DFT results

The reaction O(surface) + F2(g) → 2 F(surface) + 1/2 O2(g) on initially clean monoclinic ZrO2(-111) with 5.3 O per nm² each replaced by 2 F (1.33 nm² cell) was studied in HSE06//r²SCAN+rVV10 (remark: not checked against measurements), where its coverage-averaged reaction energy, 0 → this coverage equals -4.99 eV.
Within r²SCAN+rVV10, the reaction 1/2 Cl2(g) → Cl(surface) on initially bare NiSi(010), in the setting Pnma, whose b is the shortest axis, after adsorbing 7.1 Cl per nm² (1.13 nm² cell) (remark: not checked against measurements; a rebuilt layer, which a real surface needn't reach; the starting surface has a lower form) is found to have a coverage-averaged reaction energy, 0 → this coverage of -2.23 eV and an interval-averaged reaction energy (coverage from 3.5/nm² to the current coverage) of -1.98 eV.
Within (RPA+rSE)@PBEsol//r²SCAN+rVV10, the reaction HCl(g) → HCl(surface, split or whole) on hydroxylated α-Al2O3(0001) (15.3 nm⁻² bridging OH) with 1.5 nm⁻² adsorbed HCl (1.37 nm² cell) (remark: not checked against measurements) is found to have a coverage-averaged reaction energy, 0 → this coverage of -0.72 eV.
The reaction S(surface) + 2 H2O(g) → 2 O(surface) + H2S(g) + H2(g) on single layer of MoS2 in which 8.6 sulfur atoms per nm² have each been exchanged for 2 O (1.40 nm² cell) was studied in HSE06//r²SCAN+rVV10 (remark: not checked against measurements; a rebuilt layer, which a real surface needn't reach), where its coverage-averaged reaction energy, 0 → this coverage equals 3.08 eV and its interval-averaged reaction energy (coverage from 5.7/nm² to the current coverage) equals 3.07 eV.
Within r²SCAN+rVV10, the reaction H(g) → H(surface) on H-saturated Si(110) (one H bonded to each top Si atom) after 1.6 H per nm² has been adsorbed (1.25 nm² cell) (remark: this method missed its lab check on metals; a rebuilt layer, which a real surface needn't reach) is found to have a coverage-averaged reaction energy, 0 → this coverage of -2.13 eV.
The reaction O(surface) + 2 HBr(g) → 2 Br(surface) + H2O(g) on initially clean rutile TiO2(110) with 0.9 O atoms per nm² each replaced by 2 Br atoms (1.15 nm² cell) was studied in RPA@PBEsol//r²SCAN+rVV10 (remark: not checked against measurements; a rebuilt layer, which a real surface needn't reach; sensitive to the slab's thickness), where its coverage-averaged reaction energy, 0 → this coverage equals -1.21 eV.
Within RPBE//r²SCAN+rVV10, the reaction 1/2 S2(g) → S(surface) on S-covered Mo(100) at a coverage of 7.6 S atoms/nm², starting from the clean surface (0.79 nm² cell) (remark: r2SCAN+rVV10 missed its lab check; r2SCAN+rVV10's magnetism here may be an artefact) is found to have a coverage-averaged reaction energy, 0 → this coverage of -3.16 eV and an interval-averaged reaction energy (coverage from 5.1/nm² to the current coverage) of -1.99 eV.
The reaction 1/2 Cl2(g) → Cl(surface) on Cl adsorbed on clean InP(110), coverage 5.4 nm⁻² (1.47 nm² cell) was studied in rev-vdW-DF2//r²SCAN+rVV10 (remark: r2SCAN+rVV10 missed its lab check on metals; a rebuilt layer, which a real surface needn't reach), where its coverage-averaged reaction energy, 0 → this coverage equals -1.80 eV and its interval-averaged reaction energy (coverage from 4.1/nm² to the current coverage) equals -1.64 eV.
Within RPA@PBEsol//r²SCAN+rVV10, the reaction OH(surface) + HCl(g) → Cl(surface) + H2O(g) on 4H-SiC(0001) with 1 ML of OH atop Si, after OH-to-Cl exchange at 6.1 sites per nm² (0.98 nm² cell) (remark: r2SCAN+rVV10 missed its lab check on metals; on the hexagonally stacked one of this polytype's two terraces; the starting surface has a lower form) is found to have a coverage-averaged reaction energy, 0 → this coverage of 0.44 eV.
Within r²SCAN+rVV10, the reaction I(g) → I(surface) on I adsorbed on clean NiAl(110), coverage 4.3 nm⁻² (0.92 nm² cell) (remark: this method missed its lab check) is found to have a coverage-averaged reaction energy, 0 → this coverage of -2.90 eV.
The reaction Cl(g) → Cl(surface) on Cl/c-TaN(100) (cubic phase) with 15.6 Cl atoms nm⁻² adsorbed on the originally clean surface (0.77 nm² cell) was studied in RPBE//r²SCAN+rVV10 (remark: not checked against measurements; a rebuilt layer, which a real surface needn't reach; r2SCAN+rVV10's magnetism here may be an artefact; the slab may be too thin; the starting surface has a lower form), where its coverage-averaged reaction energy, 0 → this coverage equals -3.18 eV.
Within RPBE//r²SCAN+rVV10, the reaction O(surface) + 2 HBr(g) → 2 Br(surface) + H2O(g) on rearranged form of bare monoclinic HfO2(001), after replacing 0.9 O per nm² by 2 Br each (1.05 nm² cell) (remark: not checked against measurements) is found to have a coverage-averaged reaction energy, 0 → this coverage of -2.03 eV.
The reaction NH2(surface) + 1/2 F2(g) → F(surface) + 1/2 N2(g) + H2(g) on AlN(10-10), with one NH2 on each top Al and one H on each top N, after replacing 1.1 NH2 per nm² by F (0.93 nm² cell) was studied in RPBE//r²SCAN+rVV10 (remark: not checked against measurements), where its coverage-averaged reaction energy, 0 → this coverage equals -3.44 eV.
The reaction HF(g) → HF(surface, split or whole) on initially bare wurtzite ZnO(10-10), after adsorbing 3.0 HF per nm² (1.34 nm² cell) was studied in HSE06//r²SCAN+rVV10 (remark: not checked against measurements), where its coverage-averaged reaction energy, 0 → this coverage equals -1.57 eV and its interval-averaged reaction energy (coverage from 1.5/nm² to the current coverage) equals -1.54 eV.
The reaction OH(surface) + HCl(g) → Cl(surface) + H2O(g) on hydroxyl-terminated cubic bixbyite In2O3(111) carrying 3.4 bridging OH groups per nm², after 3.4 OH groups per nm² were each replaced by one Cl (1.78 nm² cell) was studied in HSE06//r²SCAN+rVV10 (remark: not checked against measurements), where its coverage-averaged reaction energy, 0 → this coverage equals -0.72 eV and its interval-averaged reaction energy (coverage from 2.3/nm² to the current coverage) equals -0.38 eV.
Within rev-vdW-DF2//r²SCAN+rVV10, the reaction OH(surface) + 1/2 Br2(g) → Br(surface) + 1/2 O2(g) + 1/2 H2(g) on hydroxylated β-Ga2O3(010) (initially 5.8 terminal and 5.8 bridging OH/nm²) with 11.6 OH/nm² replaced by Br (1.37 nm² cell) (remark: not checked against measurements; a rebuilt layer, which a real surface needn't reach) is found to have a coverage-averaged reaction energy, 0 → this coverage of 1.88 eV.